Simulation summary

DFT-HSE06 gives chalcopyrite copper gallium ditelluride (temperature: 300) a largest eigenvalue of the κl tensor at 300 K (HSE06 + BTE) of 10.25 W/m·K, a direction-averaged LTC in the isotopically pure limit at 300 K (phonon BTE at the HSE06 level) of 10.10 W/m·K, a relative weight of the four-phonon channel in the scattering of phonons that carry heat, from HSE06-based Boltzmann transport at 300 K of 15.3 %, a κ-weighted median phonon MFP (HSE06, BTE, 300 K) of 160.6 nm, a lattice thermal conductivity along the a axis at 300 K from the Boltzmann transport equation with HSE06 of 9.76 W/m·K and a bb component of the lattice thermal conductivity tensor at 300 K (BTE with HSE06 force constants) of 9.76 W/m·K. In experiments on it, the thermal conductivity is 0.064 W/(cm K), or 6.4 W/(m K) (chalcopyrite).

Boltzmann equation in r²SCAN+rVV10 gives Nd₂GeBr₂ in P3̄m1 a wave-like tunneling fraction of the lattice thermal conductivity at 300 K from the Boltzmann transport equation with r2SCAN of 1.14 %, a max-to-min anisotropy ratio of the phonon thermal conductivity at 300 K from r²SCAN BTE calculations of 7.39, a κ_lat along the lowest-conductivity axis (T = 300 K, BTE, r²SCAN) of 1.00 W/m·K, an average relative linewidth ⟨Γ/ω⟩ at 300 K from the r2SCAN phonon Boltzmann equation of 0.85 % and an average κ_lat (r2SCAN+vdW, 300 K) of 5.24 W/m·K.